Relaxed structures from a DFT study of Ga on Si's site near the interface of SiO2 on the polar faces of GaN

They can include metastable forms and reference structures, such as a clean host or a free molecule. Learned potentials proposed many of the starting structures, and made any amorphous part.

A periodic cell (Ga80H6N75O73Si32, charge +1), relaxed in r2SCAN:
266
Lattice="11.4786 0 0 -0.4415 11.4701 0 0.483 -0.349 25.1699" pbc="T T T"
N 2.299 8.85 0.423
N 8.455 7.201 0.502
N 4.587 11.111 0.6
N 9.374 4.183 0.696
N 6.244 4.881 0.74
N 3.216 5.734 0.708
N 0.111 6.482 0.702
N 5.406 8.007 0.677
N 1.88 0.461 0.832
N 1 3.468 0.841
N 10.702 9.56 0.816
N 7.713 10.35 0.838
N 10.307 1.188 0.9
N 7.19 1.923 0.891
N 4.099 2.721 0.958
Ga 1.872 7.064 1.248
Ga 10.245 7.733 1.24
Ga 4.065 9.343 1.204
Ga 3.707 0.879 1.337
Ga 11.115 4.742 1.349
Ga 8.009 5.434 1.258
Ga 7.192 8.543 1.313
Ga 1.021 10.089 1.3
Ga 6.753 0.11 1.376
Ga 8.97 2.43 1.426
Ga 2.752 3.997 1.424
Ga 4.989 6.201 1.361
Ga 0.557 1.702 1.487
Ga 5.871 3.183 1.511
Ga 9.447 10.887 1.48
N 1.881 7.041 3.239
N 10.235 7.77 3.236
N 4.075 9.309 3.211
N 6.738 0.114 3.339
N 3.66 0.884 3.323
N 11.132 4.719 3.314
N 8.045 5.489 3.255
N 4.97 6.248 3.306
N 7.175 8.528 3.272
N 1.004 10.065 3.269
N 0.567 1.672 3.412
N 8.937 2.431 3.382
N 5.854 3.183 3.429
N 2.749 3.972 3.361
N 9.402 10.838 3.407
Ga 3.198 5.765 3.936
Ga 0.103 6.518 3.894
Ga 8.493 7.254 3.929
Ga 5.398 8.042 3.911
Ga 2.329 8.81 3.917
Ga 10.726 9.533 3.935
Ga 4.528 11.071 3.944
Ga 1.893 0.368 3.957
Ga 10.272 1.16 4.013
Ga 7.178 1.892 4.001
Ga 4.067 2.673 3.986
Ga 0.983 3.465 3.988
Ga 9.361 4.23 3.955
Ga 6.3 4.989 3.969
Ga 7.622 10.305 3.961
N 1.865 0.371 5.916
N 7.156 1.904 5.943
N 4.056 2.687 5.939
N 0.974 3.449 5.926
N 9.351 4.229 5.914
N 6.282 4.991 5.919
N 3.203 5.753 5.888
N 0.102 6.517 5.875
N 8.486 7.266 5.899
N 5.401 8.037 5.887
N 2.32 8.82 5.884
N 10.721 9.547 5.892
N 7.614 10.309 5.919
N 4.523 11.079 5.91
N 10.261 1.147 5.961
Ga 3.628 0.885 6.536
Ga 8.924 2.433 6.542
Ga 5.837 3.205 6.546
Ga 2.729 3.983 6.547
Ga 11.128 4.725 6.523
Ga 1.882 7.031 6.497
Ga 10.248 7.788 6.542
Ga 9.39 10.807 6.55
Ga 6.734 0.113 6.56
Ga 0.559 1.659 6.571
Ga 8.031 5.497 6.58
Ga 4.959 6.259 6.561
Ga 7.163 8.534 6.564
Ga 4.083 9.301 6.554
Ga 0.981 10.069 6.576
N 1.902 7.03 8.431
N 6.739 0.115 8.516
N 3.616 0.893 8.482
N 0.555 1.649 8.529
N 8.903 2.428 8.475
N 5.821 3.211 8.495
N 2.69 3.992 8.493
N 11.117 4.707 8.468
N 8.005 5.488 8.544
N 4.958 6.245 8.527
N 10.236 7.796 8.505
N 7.165 8.53 8.528
N 4.088 9.297 8.524
N 9.402 10.787 8.497
N 0.968 10.072 8.555
Ga 0.131 6.51 9.001
Ga 10.23 1.124 9.082
Ga 7.14 1.924 9.129
Ga 4.029 2.708 9.059
Ga 9.351 4.202 9.12
Ga 2.297 8.787 9.141
Ga 4.512 11.111 9.098
Ga 1.881 0.381 9.211
Ga 0.946 3.436 9.184
Ga 6.242 4.963 9.241
Ga 3.185 5.753 9.174
Ga 8.487 7.259 9.196
Ga 5.417 8.009 9.187
Ga 7.652 10.312 9.183
Ga 10.701 9.546 9.27
N 3.962 2.759 10.947
N 0.196 6.522 10.867
N 10.156 1.131 10.964
N 9.334 4.206 11.046
N 7.092 1.937 11.069
N 3.188 5.754 11.107
N 2.322 8.799 11.087
N 7.693 10.319 11.111
N 4.486 11.139 11.067
N 1.917 0.405 11.207
N 0.867 3.424 11.193
N 6.197 4.938 11.25
N 8.484 7.237 11.166
N 5.414 8.027 11.185
N 10.729 9.493 11.336
Ga 4.079 9.34 11.494
Ga 11.076 4.837 11.61
Ga 6.752 0.133 11.655
Ga 3.707 1.032 11.695
Ga 0.413 1.566 11.734
Ga 8.883 2.424 11.693
Ga 10.316 7.589 11.704
Ga 5.699 3.108 11.752
Ga 2.681 3.987 11.793
Ga 7.991 5.434 11.798
Ga 1.859 7.013 11.779
Ga 7.198 8.568 11.834
Ga 1.049 10.084 11.943
Ga 4.89 6.258 11.952
Ga 9.437 10.888 11.973
O 11.297 0.474 13.148
O 10.629 6.029 13.06
O 4.915 2.096 13.22
H 2.66 3.917 13.321
H 1.65 6.952 13.297
O 6.064 11.191 13.366
O 8.906 2.212 13.463
O 8.204 5.282 13.576
O 7.167 8.754 13.644
O 1.659 9.892 13.63
O 4.835 6.349 13.768
O 8.615 10.87 13.985
Si 7.062 10.265 14.226
Si 9.622 5.568 14.278
Ga 9.963 1.028 14.351
Si 5.004 2.475 14.83
O 3.209 8.085 14.835
O 6.093 3.692 14.911
Si 2.505 9.538 14.947
O 10.177 4.268 15.025
O 3.717 10.616 15.018
Si 3.978 6.685 15.1
O 3.542 2.944 15.343
O 2.854 5.512 15.294
O 9.647 6.857 15.262
O 5.511 1.25 15.741
O 6.338 10.373 15.684
O 10.614 1.732 15.836
O 1.013 3.589 15.762
Si 2.538 4.065 15.953
O 7.412 5.889 16.04
Si 4.914 11.122 15.987
Si 10.932 3.287 16.085
Si 6.823 4.36 16.201
O 1.606 9.588 16.276
O 4.821 6.83 16.513
Si 8.567 6.985 16.452
O 8.261 8.57 16.67
O 7.95 3.353 16.76
O 10.567 9.904 16.85
O 5.67 4.511 17.337
O 2.731 4.191 17.527
Si 0.567 9.608 17.492
Si 9.098 9.687 17.516
O 4.447 10.817 17.503
O 10.388 3.594 17.603
O 8.213 11.034 17.698
Si 5.315 6.015 17.856
O 9.158 6.505 17.88
Si 8.86 3.308 18.117
O 0.581 8.173 18.269
O 1.003 10.793 18.526
O 6.64 6.547 18.671
O 8.675 1.893 18.862
Si 2.829 4.93 18.939
O 4.115 5.924 18.93
Si 5.005 -0.148 19.039
Si 8.122 0.387 19.018
O 9.462 9.234 19.033
Si 8.154 6.052 19.078
O 6.533 0.34 19.206
O 8.315 4.44 19.155
O 1.525 5.837 19.244
O 4.084 1.174 19.264
Si 1.036 7.34 19.59
Si 1.292 -0.089 20.036
O 3.033 3.705 19.954
O 4.133 10.067 20.007
O 1.709 1.468 20.195
Si 3.203 2.133 20.246
O 2.289 8.133 20.234
Si 9.531 10.148 20.381
O 8.265 11.142 20.359
O 8.619 6.718 20.466
O 10.809 11.126 20.496
O 11.27 7.173 20.64
Si 2.946 9.434 20.934
O 1.817 10.586 21.057
Si 9.818 7.413 21.303
O 9.562 9.002 21.508
O 3.983 2.188 21.66
O 5.388 0.04 22.325
O 3.279 8.962 22.468
Si 4.84 1.47 22.796
O 9.697 6.768 22.819
O 5.743 8.949 23.401
O 4.925 4.454 23.501
O 11.071 4.572 23.537
O 1.15 7.631 23.476
O 6.048 2.235 23.579
O 9.765 2.218 23.619
O 8.374 4.422 23.624
O 2.329 5.021 23.554
O 6.983 6.549 23.642
O 1.12 1.19 23.721
O 7.789 -0.251 23.804
O 4.283 6.895 23.782
O 8.32 8.626 23.82
Si 2.3 8.701 23.754
O 9.915 10.644 23.829
Ga 5.604 10.685 23.78
O 3.706 1.003 23.93
Ga 0.765 5.89 23.902
Si 8.541 7.04 23.922
O 1.621 10.186 23.862
Si 9.795 3.759 24.037
Ga 6.616 4.012 23.954
Ga 10.855 0.888 24.088
Si 3.776 5.37 24.078
Si 5.742 7.545 24.072
Si 2.307 0.266 24.236
Si 8.446 10.159 24.233
H 7.647 1.54 25.035
H 1.492 3.067 24.986
H 11.129 9.333 24.969
H 4.663 2.398 25.112

A periodic cell (Ga80H6N75O73Si32, charge +2, net moment 1 μB), relaxed in r2SCAN:
266
Lattice="11.4786 0 0 -0.4415 11.4701 0 0.483 -0.349 25.1699" pbc="T T T"
N 2.316 8.849 0.412
N 8.486 7.218 0.524
N 4.598 11.123 0.598
N 9.402 4.197 0.713
N 3.252 5.729 0.725
N 0.142 6.476 0.707
N 5.418 8.024 0.681
N 1.881 0.452 0.834
N 6.294 4.952 0.786
N 10.713 9.564 0.831
N 7.721 10.361 0.845
N 10.311 1.188 0.906
N 7.206 1.946 0.877
N 4.119 2.725 0.918
N 1.02 3.463 0.855
Ga 4.071 9.359 1.221
Ga 3.71 0.888 1.337
Ga 8.073 5.46 1.331
Ga 1.894 7.066 1.263
Ga 10.284 7.738 1.265
Ga 7.211 8.561 1.34
Ga 1.032 10.082 1.324
Ga 6.766 0.132 1.386
Ga 8.988 2.44 1.448
Ga 2.77 3.988 1.443
Ga 11.147 4.742 1.382
Ga 5 6.239 1.418
Ga 0.561 1.699 1.504
Ga 5.889 3.21 1.481
Ga 9.457 10.89 1.502
N 1.902 7.048 3.245
N 10.258 7.776 3.25
N 4.09 9.32 3.214
N 6.754 0.13 3.342
N 3.673 0.896 3.315
N 11.154 4.724 3.337
N 8.075 5.499 3.29
N 4.987 6.263 3.335
N 7.192 8.538 3.287
N 1.022 10.07 3.284
N 0.58 1.675 3.423
N 8.957 2.44 3.395
N 5.873 3.199 3.403
N 2.769 3.976 3.369
N 9.417 10.846 3.423
Ga 0.124 6.525 3.916
Ga 5.414 8.06 3.935
Ga 2.346 8.817 3.934
Ga 4.542 11.086 3.949
Ga 1.909 0.377 3.972
Ga 10.287 1.167 4.037
Ga 7.193 1.911 4.01
Ga 4.093 2.681 3.99
Ga 1.003 3.466 4.008
Ga 9.386 4.232 3.99
Ga 6.319 4.995 3.986
Ga 3.211 5.771 3.954
Ga 8.516 7.27 3.956
Ga 10.741 9.543 3.957
Ga 7.636 10.321 3.98
N 1.882 0.377 5.93
N 4.081 2.691 5.938
N 0.992 3.45 5.945
N 9.369 4.225 5.941
N 6.301 4.995 5.927
N 3.218 5.759 5.898
N 0.119 6.522 5.889
N 8.505 7.271 5.914
N 5.416 8.045 5.899
N 2.335 8.824 5.896
N 10.735 9.555 5.912
N 7.633 10.318 5.935
N 4.539 11.086 5.91
N 10.281 1.151 5.985
N 7.18 1.914 5.953
Ga 3.647 0.892 6.541
Ga 2.753 3.985 6.548
Ga 11.146 4.73 6.537
Ga 1.898 7.034 6.509
Ga 6.747 0.122 6.564
Ga 0.578 1.661 6.591
Ga 8.946 2.43 6.573
Ga 5.857 3.21 6.556
Ga 8.049 5.499 6.596
Ga 4.977 6.262 6.567
Ga 10.265 7.794 6.556
Ga 7.18 8.538 6.572
Ga 4.099 9.309 6.562
Ga 0.999 10.075 6.589
Ga 9.408 10.814 6.571
N 1.913 7.036 8.446
N 6.749 0.122 8.517
N 3.632 0.9 8.485
N 8.938 2.413 8.529
N 5.841 3.215 8.501
N 2.714 3.998 8.493
N 11.129 4.718 8.482
N 4.973 6.248 8.533
N 10.249 7.805 8.517
N 7.177 8.53 8.529
N 4.099 9.304 8.531
N 9.416 10.8 8.536
N 0.573 1.654 8.566
N 8.023 5.486 8.556
N 0.98 10.081 8.572
Ga 0.138 6.523 9.002
Ga 10.266 1.121 9.107
Ga 7.149 1.927 9.133
Ga 4.048 2.715 9.058
Ga 9.365 4.211 9.141
Ga 2.311 8.796 9.138
Ga 4.523 11.119 9.1
Ga 1.91 0.385 9.22
Ga 0.969 3.464 9.17
Ga 6.258 4.967 9.244
Ga 3.2 5.759 9.164
Ga 8.497 7.262 9.198
Ga 5.427 8.012 9.183
Ga 7.644 10.312 9.17
Ga 10.713 9.547 9.28
N 3.977 2.76 10.944
N 0.198 6.536 10.877
N 10.158 1.11 11.08
N 7.095 1.936 11.07
N 9.348 4.207 11.072
N 3.201 5.76 11.114
N 2.33 8.812 11.096
N 7.66 10.306 11.094
N 4.49 11.14 11.069
N 1.937 0.414 11.227
N 0.892 3.462 11.175
N 8.494 7.242 11.167
N 5.416 8.02 11.18
N 6.209 4.94 11.254
N 10.725 9.505 11.365
Ga 4.097 9.339 11.487
Ga 6.747 0.132 11.646
Ga 11.087 4.848 11.616
Ga 3.738 1.04 11.72
Ga 0.508 1.64 11.686
Ga 8.856 2.453 11.72
Ga 5.709 3.11 11.749
Ga 1.874 7.018 11.729
Ga 10.316 7.595 11.715
Ga 2.712 3.989 11.78
Ga 8.002 5.44 11.794
Ga 7.193 8.546 11.818
Ga 4.91 6.253 11.949
Ga 1.063 10.08 11.931
Ga 9.358 10.806 11.943
O 11.244 0.695 13.121
O 10.653 6.042 13.077
O 4.891 2.073 13.214
H 2.684 3.9 13.31
H 1.67 6.959 13.275
O 6.079 11.208 13.366
O 8.699 2.238 13.498
O 8.204 5.318 13.576
O 7.182 8.75 13.628
O 1.572 9.906 13.655
O 4.843 6.345 13.764
O 8.634 10.87 13.933
Si 7.063 10.253 14.204
Ga 9.807 1.092 14.345
Si 9.624 5.566 14.275
Si 4.981 2.452 14.825
O 3.154 8.052 14.775
O 6.065 3.674 14.901
Si 2.47 9.517 14.927
O 10.166 4.226 14.97
O 3.712 10.565 14.981
Si 3.955 6.669 15.073
O 2.828 5.49 15.234
O 3.523 2.923 15.348
O 9.663 6.819 15.301
O 5.481 1.219 15.73
O 0.995 3.554 15.737
O 6.343 10.36 15.664
O 10.584 1.709 15.803
Si 2.513 4.055 15.924
O 7.39 5.877 16.041
Si 4.901 11.087 15.957
Si 10.914 3.269 16.057
Si 6.794 4.349 16.188
O 1.602 9.552 16.275
O 4.774 6.821 16.501
Si 8.552 6.962 16.458
O 7.923 3.338 16.74
O 8.232 8.547 16.654
O 10.542 9.86 16.826
O 5.639 4.505 17.322
O 2.683 4.239 17.494
Si 0.538 9.556 17.468
Si 9.071 9.663 17.496
O 4.426 10.764 17.471
O 10.362 3.58 17.569
O 8.194 11.018 17.672
Si 5.288 6.009 17.843
O 9.131 6.5 17.897
Si 8.835 3.294 18.095
O 0.554 8.12 18.24
O 0.962 10.727 18.516
O 6.612 6.532 18.67
O 8.658 1.876 18.833
Si 2.803 4.939 18.921
O 4.093 5.924 18.925
Si 4.972 -0.16 18.991
Si 8.088 0.376 18.983
O 9.426 9.213 19.017
O 8.289 4.419 19.14
Si 8.124 6.032 19.083
O 6.494 0.347 19.156
O 4.031 1.158 19.186
O 1.508 5.833 19.286
Si 1.006 7.338 19.589
O 3.01 3.684 19.901
Si 1.23 -0.113 19.999
O 1.604 1.461 20.049
O 4.104 10.093 20.013
Si 3.099 2.1 20.129
O 2.239 8.166 20.236
O 8.212 11.127 20.33
Si 9.473 10.129 20.363
O 8.59 6.672 20.489
O 10.762 11.088 20.492
O 11.236 7.193 20.632
Si 2.906 9.462 20.928
O 1.794 10.638 21.049
Si 9.786 7.41 21.296
O 9.478 8.99 21.499
O 3.769 2.066 21.603
O 5.484 0.071 22.306
O 3.255 9.008 22.474
Si 4.676 1.389 22.693
O 9.725 6.795 22.833
O 5.887 2.283 23.38
O 5.709 8.94 23.385
O 11.141 4.533 23.538
O 1.2 7.57 23.453
O 4.997 4.332 23.583
O 8.483 4.497 23.599
O 2.388 4.941 23.571
O 1.098 1.181 23.726
O 9.747 2.223 23.651
O 7.005 6.513 23.679
O 4.367 6.794 23.737
O 7.779 -0.254 23.811
O 8.261 8.615 23.838
Si 2.278 8.699 23.754
O 9.903 10.631 23.824
Ga 5.599 10.676 23.805
O 3.676 0.882 23.89
Ga 0.828 5.846 23.918
O 1.526 10.147 23.874
Ga 6.744 4.478 24.019
Si 8.598 7.052 23.956
Ga 10.833 0.879 24.1
Si 9.854 3.762 24.064
Si 3.818 5.306 24.114
Si 5.749 7.557 24.093
Si 2.248 0.221 24.247
Si 8.438 10.157 24.245
H 7.714 1.561 25.022
H 1.504 3.065 25.001
H 11.143 9.341 24.986
H 4.664 2.413 25.072

A periodic cell (Ga80H6N75O73Si32, net moment 1 μB), relaxed in r2SCAN:
266
Lattice="11.4786 0 0 -0.4415 11.4701 0 0.483 -0.349 25.1699" pbc="T T T"
N 2.292 8.845 0.43
N 8.449 7.196 0.508
N 4.581 11.107 0.607
N 9.367 4.176 0.701
N 6.238 4.872 0.745
N 3.208 5.727 0.713
N 0.104 6.476 0.711
N 5.4 8.001 0.685
N 1.873 0.456 0.838
N 0.992 3.462 0.848
N 10.696 9.557 0.823
N 7.707 10.345 0.844
N 10.3 1.183 0.908
N 7.184 1.916 0.899
N 4.094 2.715 0.966
Ga 4.059 9.338 1.215
Ga 3.7 0.875 1.349
Ga 8.002 5.426 1.268
Ga 1.866 7.058 1.259
Ga 10.239 7.729 1.253
Ga 7.186 8.539 1.325
Ga 1.014 10.084 1.312
Ga 6.746 0.105 1.39
Ga 8.963 2.425 1.439
Ga 2.745 3.99 1.433
Ga 11.107 4.735 1.363
Ga 4.983 6.193 1.368
Ga 0.549 1.696 1.501
Ga 5.866 3.176 1.523
Ga 9.44 10.882 1.494
N 1.874 7.037 3.244
N 10.229 7.766 3.243
N 4.068 9.304 3.216
N 3.652 0.878 3.33
N 11.124 4.712 3.324
N 8.04 5.482 3.259
N 4.964 6.242 3.308
N 7.169 8.523 3.279
N 0.996 10.061 3.277
N 6.733 0.109 3.35
N 0.56 1.665 3.422
N 8.932 2.423 3.392
N 5.85 3.176 3.437
N 2.741 3.966 3.367
N 9.396 10.834 3.418
Ga 3.191 5.76 3.941
Ga 0.096 6.513 3.904
Ga 8.487 7.247 3.937
Ga 5.39 8.036 3.917
Ga 2.321 8.805 3.925
Ga 10.718 9.529 3.949
Ga 1.885 0.364 3.971
Ga 10.266 1.155 4.03
Ga 7.174 1.889 4.017
Ga 4.061 2.668 3.994
Ga 0.976 3.46 4.001
Ga 9.352 4.223 3.97
Ga 6.293 4.984 3.976
Ga 7.616 10.301 3.974
Ga 4.521 11.066 3.953
N 1.859 0.363 5.929
N 4.053 2.678 5.942
N 0.967 3.44 5.936
N 9.343 4.213 5.926
N 6.277 4.984 5.921
N 3.197 5.747 5.886
N 0.094 6.509 5.878
N 8.481 7.255 5.901
N 5.394 8.03 5.888
N 2.313 8.813 5.888
N 10.713 9.542 5.905
N 7.613 10.301 5.932
N 4.517 11.072 5.915
N 10.259 1.138 5.98
N 7.159 1.898 5.959
Ga 3.624 0.879 6.541
Ga 2.726 3.977 6.547
Ga 11.119 4.719 6.53
Ga 1.876 7.021 6.503
Ga 10.241 7.779 6.549
Ga 6.727 0.105 6.564
Ga 0.557 1.651 6.585
Ga 8.926 2.42 6.567
Ga 5.833 3.199 6.551
Ga 8.025 5.486 6.589
Ga 4.953 6.249 6.564
Ga 7.157 8.521 6.565
Ga 4.077 9.291 6.558
Ga 0.977 10.059 6.585
Ga 9.387 10.8 6.567
N 1.894 7.023 8.43
N 6.73 0.106 8.515
N 3.613 0.887 8.485
N 8.918 2.402 8.521
N 5.819 3.205 8.496
N 2.692 3.987 8.486
N 11.106 4.704 8.47
N 8.002 5.475 8.547
N 4.953 6.236 8.525
N 10.227 7.793 8.508
N 7.157 8.518 8.525
N 4.078 9.289 8.525
N 9.397 10.785 8.531
N 0.553 1.642 8.558
N 0.96 10.065 8.566
Ga 0.123 6.509 9.004
Ga 10.247 1.109 9.1
Ga 7.127 1.916 9.128
Ga 4.024 2.708 9.06
Ga 9.345 4.201 9.138
Ga 2.289 8.774 9.142
Ga 4.504 11.102 9.095
Ga 1.887 0.369 9.212
Ga 0.948 3.456 9.166
Ga 6.237 4.959 9.242
Ga 3.178 5.75 9.176
Ga 8.478 7.25 9.195
Ga 5.407 7.998 9.179
Ga 7.627 10.298 9.171
Ga 10.695 9.531 9.278
N 3.958 2.748 10.948
N 0.183 6.519 10.867
N 10.138 1.1 11.064
N 7.074 1.924 11.057
N 9.324 4.197 11.064
N 3.179 5.748 11.103
N 2.309 8.791 11.089
N 7.646 10.297 11.097
N 4.475 11.125 11.066
N 1.914 0.396 11.217
N 0.872 3.446 11.166
N 8.474 7.233 11.164
N 5.399 8.009 11.179
N 6.191 4.933 11.254
N 10.712 9.491 11.368
Ga 4.07 9.322 11.477
Ga 6.733 0.127 11.646
Ga 11.066 4.838 11.6
Ga 3.713 1.024 11.69
Ga 0.485 1.627 11.675
Ga 8.833 2.442 11.727
Ga 5.694 3.1 11.743
Ga 10.307 7.573 11.704
Ga 2.688 3.988 11.793
Ga 7.988 5.428 11.797
Ga 1.849 6.993 11.788
Ga 7.177 8.536 11.821
Ga 4.875 6.24 11.945
Ga 1.058 10.056 11.933
Ga 9.351 10.801 11.948
O 11.227 0.664 13.105
O 10.62 6.03 13.063
O 4.906 2.092 13.224
H 2.647 3.891 13.317
H 1.639 6.958 13.299
O 6.06 11.193 13.364
O 8.705 2.26 13.49
O 8.18 5.335 13.586
O 7.165 8.746 13.634
O 1.615 9.921 13.655
O 4.807 6.348 13.766
O 8.626 10.864 13.939
Si 7.058 10.254 14.202
Ga 9.786 1.117 14.318
Si 9.606 5.58 14.272
Si 4.997 2.473 14.827
O 6.078 3.697 14.913
O 3.192 8.089 14.851
Si 2.491 9.543 14.947
O 10.162 4.275 15.019
O 3.714 10.614 15.014
Si 3.959 6.685 15.1
O 2.841 5.512 15.32
O 9.651 6.856 15.278
O 3.539 2.938 15.356
O 5.512 1.249 15.741
O 6.351 10.376 15.671
O 10.592 1.725 15.775
O 1.003 3.57 15.752
Si 2.527 4.057 15.954
Si 4.92 11.118 15.975
Si 10.918 3.279 16.057
O 7.41 5.884 16.059
Si 6.813 4.357 16.199
O 1.607 9.6 16.29
O 4.817 6.828 16.512
Si 8.566 6.981 16.459
O 8.254 8.566 16.681
O 7.937 3.341 16.756
O 10.563 9.897 16.856
O 5.663 4.505 17.34
O 2.699 4.167 17.534
Si 0.563 9.604 17.498
Si 9.094 9.682 17.521
O 4.46 10.809 17.495
O 10.38 3.561 17.584
O 8.208 11.029 17.704
Si 5.305 6.009 17.851
O 9.154 6.506 17.892
Si 8.851 3.296 18.108
O 0.576 8.166 18.272
O 0.991 10.788 18.538
O 6.628 6.536 18.678
O 8.663 1.887 18.863
Si 2.817 4.916 18.938
O 4.101 5.913 18.921
Si 4.999 -0.161 19.034
Si 8.114 0.379 19.024
O 9.46 9.234 19.039
O 8.316 4.432 19.147
Si 8.145 6.045 19.081
O 6.527 0.328 19.217
O 4.075 1.16 19.258
O 1.515 5.826 19.252
Si 1.028 7.331 19.594
Si 1.289 -0.095 20.049
O 3.032 3.695 19.958
O 4.122 10.052 19.998
O 1.71 1.46 20.207
O 2.281 8.124 20.236
Si 3.207 2.123 20.252
Si 9.528 10.144 20.39
O 8.262 11.139 20.364
O 8.608 6.708 20.471
O 10.805 11.121 20.511
O 11.258 7.166 20.64
Si 2.943 9.423 20.941
O 1.814 10.574 21.064
Si 9.807 7.403 21.31
O 9.553 8.994 21.511
O 4.001 2.18 21.655
O 5.352 0.015 22.34
O 3.273 8.94 22.468
Si 4.842 1.458 22.806
O 9.686 6.76 22.823
O 5.74 8.943 23.409
O 4.917 4.449 23.508
O 11.06 4.575 23.541
O 1.14 7.63 23.485
O 6.054 2.217 23.583
O 9.767 2.216 23.617
O 8.363 4.411 23.63
O 2.322 5.024 23.555
O 6.978 6.548 23.648
O 1.11 1.179 23.722
O 7.785 -0.26 23.804
O 4.276 6.892 23.792
O 8.322 8.622 23.825
Si 2.297 8.694 23.763
O 9.909 10.641 23.832
Ga 5.598 10.68 23.788
O 3.69 1.026 23.938
Ga 0.759 5.887 23.918
Si 8.534 7.036 23.933
O 1.633 10.187 23.861
Si 9.787 3.756 24.045
Ga 6.604 3.988 23.964
Ga 10.847 0.883 24.103
Si 3.772 5.365 24.084
Si 5.736 7.54 24.083
Si 2.303 0.267 24.244
Si 8.441 10.155 24.243
H 7.638 1.533 25.043
H 1.483 3.059 24.994
H 11.121 9.331 24.976
H 4.656 2.39 25.121
